Calculated properties

At the HSE12 level, a neutral At-on-Cd antisite defect in a sheet of CdAt₂ (supercell size: 36 atoms) shows a VBM depth below vacuum of 6.13 eV.